First-principles data

formula & space group & system & method & remark & result \\
\hline
4H-SiC & P6$_{3}$mc, no. 186 & K at the Si position (K$_{Si}$), 4H polytype, quasi-cubic Si site, q = +1, spin moment 2 μ$_{B}$, defect density 1e20 cm⁻³, without phonon-carrier scattering & HSE06 (partly with r²SCAN force constants) + T-matrix and Boltzmann transport & the same calculation in r2SCAN missed its lab check on dopants that give free carriers; leaves out scattering by the defect's spin or reorientation; from a small supercell, whose images affect the defect strongly & average defect scattering rate of 2 THz phonons from mass contrast alone 0.011 ns⁻¹; average defect scattering rate of 3 THz phonons from mass contrast alone 0.062 ns⁻¹; average defect scattering rate of 4 THz phonons from mass contrast alone 0.22 ns⁻¹; average defect scattering rate of 6 THz phonons from mass contrast alone 1.7 ns⁻¹; average defect scattering rate of 8 THz phonons from mass contrast alone 14 ns⁻¹; average defect scattering rate of 12 THz phonons from mass contrast alone 17 ns⁻¹ \\
GaN & - & Pt at the Ga position (Pt$_{Ga}$), charge state -1, 2 unpaired electrons, free-carrier scattering neglected, defect concentration 1 × 10²⁰ cm⁻³ & PBEsol (partly with r²SCAN force constants) + T-matrix and Boltzmann transport & the same calculation in r2SCAN missed its lab check on dopants that give free carriers; leaves out scattering by the defect's spin or reorientation & average defect scattering rate of 1 THz phonons from mass contrast alone 0.18 ns⁻¹; average defect scattering rate of 1.5 THz phonons from mass contrast alone 1.2 ns⁻¹; average defect scattering rate of 2 THz phonons from mass contrast alone 5.7 ns⁻¹; average defect scattering rate of 3 THz phonons from mass contrast alone 120 ns⁻¹; average defect scattering rate of 4 THz phonons from mass contrast alone 60 ns⁻¹; average defect scattering rate of 6 THz phonons from mass contrast alone 32 ns⁻¹ \\
cubic diamond (C) & - & substitutional Ir dopant (Ir$_{C}$), q = -1, n$_{def}$ = 1 × 10²⁰ cm⁻³, no scattering by free carriers & HSE06 (partly with r²SCAN force constants) + T-matrix and Boltzmann transport & the same calculation in r2SCAN missed its lab check on dopants that give free carriers; from a small supercell, whose images affect the defect strongly; the force constants are rough & average defect scattering rate of 4 THz phonons from mass contrast alone 28 ns⁻¹; average defect scattering rate of 6 THz phonons from mass contrast alone 1500 ns⁻¹; average defect scattering rate of 8 THz phonons from mass contrast alone 240 ns⁻¹; average defect scattering rate of 12 THz phonons from mass contrast alone 76 ns⁻¹; average defect scattering rate of 16 THz phonons from mass contrast alone 55 ns⁻¹; average defect scattering rate of 24 THz phonons from mass contrast alone 75 ns⁻¹ \\
ZnInGaO$_{4}$ & R3m, no. 160 & Pb at the Zn position (Pb$_{Zn}$), ordered approximant, net defect charge +2 e, 1×10²⁶ defects/m³, e-ph scattering omitted & HSE06 (partly with r²SCAN force constants) + T-matrix and Boltzmann transport & the same calculation in r2SCAN missed its lab check on dopants that give free carriers; the real, disordered material conducts heat much less well & average defect scattering rate of 0.5 THz phonons from mass contrast alone 0.025 ns⁻¹; average defect scattering rate of 1 THz phonons from mass contrast alone 0.55 ns⁻¹; average defect scattering rate of 1.5 THz phonons from mass contrast alone 5.4 ns⁻¹; average defect scattering rate of 2 THz phonons from mass contrast alone 64 ns⁻¹; average defect scattering rate of 3 THz phonons from mass contrast alone 38 ns⁻¹; average defect scattering rate of 4 THz phonons from mass contrast alone 46 ns⁻¹ \\
tetragonal rutile SnO$_{2}$ & - & Cr at the Sn position (Cr$_{Sn}$), neutral defect with 2 unpaired electrons, concentration 1 × 10²⁰ cm⁻³ & PBEsol (partly with r²SCAN force constants) + T-matrix and Boltzmann transport & the same calculation in r2SCAN missed its lab check; leaves out scattering by the defect's spin or reorientation; sensitive to a small gap between the defect's levels & average defect scattering rate of 1.5 THz phonons from mass contrast alone 0.28 ns⁻¹; average defect scattering rate of 2 THz phonons from mass contrast alone 0.99 ns⁻¹; average defect scattering rate of 3 THz phonons from mass contrast alone 7.4 ns⁻¹; average defect scattering rate of 4 THz phonons from mass contrast alone 29 ns⁻¹; average defect scattering rate of 6 THz phonons from mass contrast alone 33 ns⁻¹; average defect scattering rate of 8 THz phonons from mass contrast alone 59 ns⁻¹ \\
β-Ga$_{2}$O$_{3}$ & C2/m, no. 12 & Gd at the Ga position (Gd$_{Ga}$), octahedral Ga position, charge q = 0, defect density 1e20 cm⁻³ & r²SCAN + T-matrix and Boltzmann transport & this method missed its lab check; the longest shear waves are probably too slow & average defect scattering rate of 1 THz phonons from mass contrast alone 0.14 ns⁻¹ \\
InAs & - & Co at the In position (Co$_{In}$), charge state -1, 3 unpaired electrons, free-carrier scattering neglected, defect concentration 1 × 10²⁰ cm⁻³ & PBEsol (partly with r²SCAN force constants) + T-matrix and Boltzmann transport & the same calculation in r2SCAN missed its lab check on dopants that give free carriers; leaves out scattering by the defect's spin or reorientation; the host's gap nearly or wholly closes in this functional & average defect scattering rate of 0.5 THz phonons from mass contrast alone 0.018 ns⁻¹; average defect scattering rate of 1 THz phonons from mass contrast alone 0.48 ns⁻¹; average defect scattering rate of 1.5 THz phonons from mass contrast alone 9.1 ns⁻¹; average defect scattering rate of 2 THz phonons from mass contrast alone 19 ns⁻¹ \\
zinc-blende GeSi & - & Fe at the Si position (Fe$_{Si}$), ordered cell, 1 × 10²⁰ defects per cm³, each with charge -2 and 4 unpaired electrons, no phonon scattering by free carriers & HSE06 (partly with r²SCAN force constants) + T-matrix and Boltzmann transport & the same calculation in r2SCAN missed its lab check on dopants that give free carriers; leaves out scattering by the defect's spin or reorientation; the real, disordered material conducts heat much less well & average defect scattering rate of 0.5 THz phonons from mass contrast alone 0.0014 ns⁻¹; average defect scattering rate of 1 THz phonons from mass contrast alone 0.024 ns⁻¹; average defect scattering rate of 1.5 THz phonons from mass contrast alone 0.15 ns⁻¹; average defect scattering rate of 2 THz phonons from mass contrast alone 0.72 ns⁻¹; average defect scattering rate of 3 THz phonons from mass contrast alone 8.8 ns⁻¹; average defect scattering rate of 4 THz phonons from mass contrast alone 5.5 ns⁻¹ \\
β-Si$_{3}$N$_{4}$ & - & Al at the Si position (Al$_{Si}$), charge 0, 1 unpaired e⁻, defect conc. 1E20/cm³ & HSE06 (partly with r²SCAN force constants) + T-matrix and Boltzmann transport & the same calculation in r2SCAN missed its lab check; leaves out scattering by the defect's spin or reorientation; this method makes the pure crystal's conductivity far too high & average defect scattering rate of 2 THz phonons from mass contrast alone 0.00020 ns⁻¹; average defect scattering rate of 3 THz phonons from mass contrast alone 0.0014 ns⁻¹; average defect scattering rate of 4 THz phonons from mass contrast alone 0.0034 ns⁻¹; average defect scattering rate of 6 THz phonons from mass contrast alone 0.023 ns⁻¹; average defect scattering rate of 8 THz phonons from mass contrast alone 0.086 ns⁻¹; average defect scattering rate of 12 THz phonons from mass contrast alone 0.12 ns⁻¹ \\
zinc-blende BP & - & F at the P position (F$_{P}$), 1×10²⁰ defects per cm³ in the -1 charge state, 1 unpaired spin each, F displaced from the lattice site, without phonon-carrier scattering & PBEsol (partly with r²SCAN force constants) + T-matrix and Boltzmann transport & the same calculation in r2SCAN missed its lab check on dopants that give free carriers; leaves out scattering by the defect's spin or reorientation; from a small supercell, whose images affect the defect strongly & average defect scattering rate of 1.5 THz phonons from mass contrast alone 0.0056 ns⁻¹; average defect scattering rate of 2 THz phonons from mass contrast alone 0.018 ns⁻¹; average defect scattering rate of 3 THz phonons from mass contrast alone 0.093 ns⁻¹; average defect scattering rate of 4 THz phonons from mass contrast alone 0.31 ns⁻¹; average defect scattering rate of 6 THz phonons from mass contrast alone 2.2 ns⁻¹; average defect scattering rate of 8 THz phonons from mass contrast alone 10 ns⁻¹ \\
bixbyite indium sesquioxide & Ia$\bar{3}$ & Er-on-In substitution, C2-symmetric In site, charge +2, no free-carrier scattering, 1e20 defects/cm³ & r²SCAN + T-matrix and Boltzmann transport & this method missed its lab check on dopants that give free carriers & average defect scattering rate of 0.5 THz phonons from mass contrast alone 0.0033 ns⁻¹; average defect scattering rate of 1 THz phonons from mass contrast alone 0.057 ns⁻¹; average defect scattering rate of 1.5 THz phonons from mass contrast alone 0.34 ns⁻¹; average defect scattering rate of 2 THz phonons from mass contrast alone 1.5 ns⁻¹; average defect scattering rate of 3 THz phonons from mass contrast alone 12 ns⁻¹; average defect scattering rate of 4 THz phonons from mass contrast alone 17 ns⁻¹ \\
wurtzite ZnO & P63mc & Co on Zn's site, neutral, 3 unpaired electrons, 1e20 defects/cm³ & PBEsol (partly with r²SCAN force constants) + T-matrix and Boltzmann transport & the same calculation in r2SCAN missed its lab check; leaves out scattering by the defect's spin or reorientation; the change in the bonds probably reaches beyond the atoms calculated; sensitive to a small gap between the defect's levels & average defect scattering rate of 1.5 THz phonons from mass contrast alone 0.010 ns⁻¹; average defect scattering rate of 2 THz phonons from mass contrast alone 0.038 ns⁻¹; average defect scattering rate of 3 THz phonons from mass contrast alone 0.52 ns⁻¹; average defect scattering rate of 4 THz phonons from mass contrast alone 0.86 ns⁻¹ \\
AlAs & - & Ta at the Al position (Ta$_{Al}$), q = +2, n$_{def}$ = 1 × 10²⁰ cm⁻³, no scattering by free carriers & r²SCAN + T-matrix and Boltzmann transport & this method missed its lab check on dopants that give free carriers & average defect scattering rate of 0.5 THz phonons from mass contrast alone 0.073 ns⁻¹; average defect scattering rate of 1 THz phonons from mass contrast alone 1.8 ns⁻¹; average defect scattering rate of 1.5 THz phonons from mass contrast alone 26 ns⁻¹; average defect scattering rate of 2 THz phonons from mass contrast alone 200 ns⁻¹; average defect scattering rate of 3 THz phonons from mass contrast alone 47 ns⁻¹; average defect scattering rate of 4 THz phonons from mass contrast alone 42 ns⁻¹ \\
ZnTe & F-43m & Sb on Zn's site, charge +1, no free-carrier scattering, 1e20 defects/cm³ & PBEsol (partly with r²SCAN force constants) + T-matrix and Boltzmann transport & the same calculation in r2SCAN missed its lab check on dopants that give free carriers; from a small supercell, whose images affect the defect strongly & average defect scattering rate of 0.5 THz phonons from mass contrast alone 0.022 ns⁻¹; average defect scattering rate of 1 THz phonons from mass contrast alone 1.0 ns⁻¹; average defect scattering rate of 1.5 THz phonons from mass contrast alone 13 ns⁻¹; average defect scattering rate of 2 THz phonons from mass contrast alone 7.8 ns⁻¹ \\